Calculated properties

Q: What does r2SCAN+SOC give for a neutral C interstitial in HfTa3Si2 (space group Fmm2) (36-atom cell, from the pure elements) (remark: doubtful: it includes the strain energy of another functional's geometry)?
A: The defect formation energy is 1.23 eV.

Q: What does PBEsol give for a neutral tantalum vacancy (VTa) in TaNi₉Si₂ (space group P4/mmm) (supercell size: 48 atoms, reference: pure elements)?
A: The defect formation energy is 2.63 eV.

Q: What does LDA give for a neutral copper vacancy (VCu) (site 3 of 3) in AgCu₃Al₂ (space group P3m1) (supercell size: 54 atoms, reference: pure elements) (remark: doubtful: it includes the strain energy of another functional's geometry)?
A: The defect formation energy is 1.09 eV.

Q: What does PBEsol give for a neutral ruthenium vacancy (VRu) in YRuZn₂ (space group I4/mmm) (supercell size: 32 atoms, reference: pure elements)?
A: The defect formation energy is 1.11 eV.

Task: estimate the r2SCAN result for a neutral zinc vacancy (VZn) in RbKZnGe (space group Amm2) (supercell size: 32 atoms, reference: pure elements).
Answer: defect formation energy 1.60 eV

Q: What does HSE06+D3(BJ) give for a neutral molybdenum vacancy (VMo) (next to 4 S and 2 Se) in TiMo₃S₇Se (space group Pm) (supercell size: 24 atoms, reference: pure elements) (remark: doubtful: it includes the strain energy of another functional's geometry)?
A: The defect formation energy is 6.55 eV.

Q: What does SevenNet-l3i5 (machine-learned potential) give for a neutral silver vacancy (VAg) (site 2 of 2) in SrAg₂SnS₃Se (space group P1) (supercell size: 32 atoms, reference: pure elements)?
A: The defect formation energy is 0.15 eV.

Task: estimate the mBEEF result for a neutral scandium vacancy (VSc) (next to 6 Al, 2 In and 6 Sc) in Sc₆InAl₅ (space group Immm) (supercell size: 24 atoms, reference: pure elements) (remark: doubtful: it includes the strain energy of another functional's geometry).
Answer: defect formation energy 0.89 eV

Q: What does vdW-DF2 give for a neutral In vacancy (4-fold site) in MgCdIn4O8 (space group R3m) (28-atom cell, from the pure elements) (remark: doubtful: it includes the strain energy of another functional's geometry)?
A: The defect formation energy is 7.18 eV.

Task: estimate the r2SCAN result for a neutral Ti-on-Sc antisite in ScTi2Al4 (space group I4/mmm) (28-atom cell, from the pure elements).
Answer: defect formation energy 0.73 eV

Task: estimate the HSE06 result for a neutral Hg-on-Zn antisite (next to 2 S and 2 Se) in HgZn3SSe3 (space group P1) (32-atom cell, from the pure elements).
Answer: defect formation energy 1.32 eV

Task: estimate the r2SCAN result for a neutral Sn vacancy (site 2 of 6) in Sn6GeSi5 (space group Pm) (24-atom cell, from the pure elements).
Answer: defect formation energy 1.56 eV

Task: estimate the PET-MAD-S 1.6 (machine-learned potential) result for a neutral silver vacancy (VAg) (site 1 of 3) in La₄PdAg₃ (space group Pmm2) (supercell size: 32 atoms, reference: pure elements).
Answer: defect formation energy 0.96 eV

Q: What does HSE06 give for a neutral oxygen vacancy (VO) (site 2 of 2) in SrCaMo₂O₈ (space group I4̄m2) (supercell size: 36 atoms, reference: pure elements)?
A: The defect formation energy is 4.79 eV.

Task: estimate the PBEsol result for a neutral hafnium vacancy (VHf) in rock-salt hafnium carbide (space group Fm3̄m) (54-atom host supercell, C-rich regime) (remark: doubtful: the cell's symmetry or starting geometry may have kept it from a lower structure).
Answer: defect formation energy 7.78 eV

Q: What does r2SCAN+rVV10 give for a neutral Sc-on-Al antisite in ScMnAl (space group Imma) (36-atom cell, from the pure elements) (remark: doubtful: it includes the strain energy of another functional's geometry)?
A: The defect formation energy is -3.09 eV.

Q: What does TM give for a neutral P-on-Sb antisite in InGa3P2Sb2 (space group P-4m2) (32-atom cell, from the pure elements) (remark: doubtful: it includes the strain energy of another functional's geometry)?
A: The defect formation energy is -0.31 eV.

Q: What does r2SCAN give for neutral interstitial hydrogen (Hᵢ) in La₂ScPdO₆ (space group C2/m) (supercell size: 30 atoms, reference: pure elements)?
A: The defect formation energy is -0.38 eV.

Task: estimate the PBEsol result for a neutral Cu-on-Zn antisite in Cu2ZnO4 (space group C2/c) (28-atom cell, from the pure elements) (remark: doubtful: it relaxed to a cell whose proportions differ from the given one's by over 8%).
Answer: defect formation energy 1.90 eV

Task: estimate the r2SCAN result for a neutral aluminum vacancy (VAl) in Ti₄Fe₅Al (space group P4/mmm) (supercell size: 40 atoms, reference: pure elements).
Answer: defect formation energy 4.12 eV

Task: estimate the MACE-MPA-0 (machine-learned potential) result for a neutral iridium vacancy (VIr) in LaHf₂Ir₂ (space group I4/mmm) (supercell size: 25 atoms, reference: pure elements).
Answer: defect formation energy 3.70 eV

Q: What does BEEF-vdW give for a neutral selenium antisite on the copper site (SeCu) in NaCuMnSe₂ (space group Cm) (supercell size: 30 atoms, reference: pure elements) (remark: doubtful: it includes the strain energy of another functional's geometry)?
A: The defect formation energy is 1.87 eV.

Task: estimate the MACE-MPA-0 (machine-learned potential) result for a neutral gallium antisite on the selenium site (GaSe) (next to 2 Ga and 2 In) in In₃Ga₃Se₈ (space group R3̄m) (supercell size: 28 atoms, reference: pure elements).
Answer: defect formation energy 1.13 eV

Task: estimate the optPBE-vdW result for neutral interstitial hydrogen (Hᵢ) in Ba₈ZnGa₂ (space group P1̄) (supercell size: 33 atoms, reference: pure elements) (remark: doubtful: it includes the strain energy of another functional's geometry).
Answer: defect formation energy -0.75 eV

Task: estimate the r2SCAN+D3(BJ)-ATM result for a neutral oxygen vacancy (Vac_O) (site 4 of 4) in Cs₂V₅O₁₃ (space group I4mm) (supercell size: 40 atoms, reference: pure elements) (remark: doubtful: it includes the strain energy of another functional's geometry).
Answer: defect formation energy 5.46 eV

Q: What does PBEsol give for a neutral Co vacancy in VMnFeCo (space group F-43m) (32-atom cell, from the pure elements) (remark: doubtful)?
A: The defect formation energy is 2.42 eV.

Q: What does SCAN+rVV10 give for a neutral cadmium vacancy (VCd) in PbCdSe₂ (space group R3m) (supercell size: 28 atoms, reference: pure elements) (remark: doubtful)?
A: The defect formation energy is 2.96 eV.

Task: estimate the PBEsol result for a neutral Zr vacancy in a sheet of ZrF4 (40-atom cell, Zr-rich).
Answer: defect formation energy 21.69 eV

Task: estimate the OFR2 result for a neutral tin self-interstitial (Snᵢ) in SnGe₂Si₅ (space group P4̄2m) (supercell size: 32 atoms, reference: pure elements) (remark: doubtful: it includes the strain energy of another functional's geometry).
Answer: defect formation energy 3.96 eV

Q: What does r2SCAN+D4 give for a neutral gallium vacancy (VGa) (site 3 of 3) in InGa₆P₇ (space group Imm2) (supercell size: 28 atoms, reference: pure elements) (remark: doubtful: it includes the strain energy of another functional's geometry)?
A: The defect formation energy is 4.87 eV.

Task: estimate the SCAN+rVV10 result for a neutral Al vacancy (site 1 of 3) in Ga3Al3PAs5 (space group P1) (24-atom cell, from the pure elements) (remark: doubtful: it includes the strain energy of another functional's geometry).
Answer: defect formation energy 4.53 eV

Q: What does r2SCAN give for a neutral scandium antisite on the arsenic site (ScAs) (site 2 of 2) in Sc₆As₃SeS₂ (space group C2/m) (supercell size: 36 atoms, reference: pure elements)?
A: The defect formation energy is 5.93 eV.